DFT results

Q: What does r²SCAN+rVV10 give for orthorhombic TiSi (001)/hexagonal MgTe (11-20)?
A: The shortest nearest-neighbor distance across the interface is 2.57 Å and the interfacial dipole shift is -0.320 eV.